orthorhombic ZnSb | r²SCAN with HSE06 band edges | p-type Fermi-level pinning energy relative to the valence band maximum: -0.52 eV | n-type Fermi-level limit below the conduction band edge: 0.16 eV
polar orthorhombic ZrO2 | r²SCAN with HSE06 band edges (remark: only lower bounds) | p-type Fermi-level pinning energy relative to the valence band maximum: 1.11 eV | n-type Fermi-level limit below the conduction band edge: 0.01 eV